First-principles data

- GdTlS2 in R-3m, P substituting for S, 25% P: r2SCAN (remark: doubtful) net spin moment of the cell 14.05 μB, largest spin moment on one atom 7.017 μB
- tetragonal Rh-Sn compound RhSn2 in I4/mcm, tetragonal, Cd substituting for Sn, on 1 of 16 sublattice sites: r2SCAN lattice constant a 6.447 Å, lattice constant c 5.677 Å, mean distance from the doped site to its 15 nearest neighbours 3.224 Å, change in volume per atom -0.178 %